First-principles data

Sr2RhO3(001) surface in Immm, No. 71, O termination above Sr, from the bulk band edges
functional: HSE06 hybrid DFT
electron affinity χ: 1.60 eV